DFT-PBEsol predicts that In5N3As2 (C2) (remark: without LO-TO splitting) has a top zone-centre optical mode of 506 cm⁻¹.